Calculated properties

When monoclinic Sr3Mg7Pt4 (#12) is calculated with DFT-r2SCAN, the permittivity at 633 nm (ε1) is -11 and the permittivity at 633 nm (ε2) is 14. When cubic Ce3Ni6Si2 (#229) is calculated with DFT-r2SCAN, the plasma frequency is 1.28 eV, the rms Fermi velocity is 0.99 ×10⁵ m/s, the resistivity times mean free path is 33.5 ×10⁻¹⁶ Ω m² and the spin polarisation of current is 80 %. We ran DFT-r2SCAN on tetragonal YZr2InN (#123) and found that its states at the Fermi level is 0.72 per eV per atom. When Ba3ZrAs3 (Cmce) is calculated with r²SCAN+rVV10, the energy above hull is 53 meV/atom, the cohesive energy is 4.42 eV/atom and the density is 5.04 g/cm³. We ran r²SCAN+U on triclinic Ba6Co5O15 (#1) and found that its bulk modulus is 107 GPa. We ran r²SCAN+rVV10 on monoclinic C10H11BrClNO3 (#4) and found that its energy above hull is 297 meV/atom, its cohesive energy is 4.66 eV/atom and its density is 1.91 g/cm³. When orthorhombic NaSrMg2F7 (#74) is calculated with DFT-r2SCAN, the electron density of states mass is 0.54 m_e, the effective density of conduction states at 300 K is 1e+19 per cm³, the distance to the next conduction band is 1.79 eV, the hole mass is 17 m_e, the hole density of states mass is 17 m_e and the effective density of valence states at 300 K is 1.8e+21 per cm³. When cubic ScCoBi (#216) is calculated with DFT-r2SCAN, the mean spins with what they induce (Co) is 0.91 μB.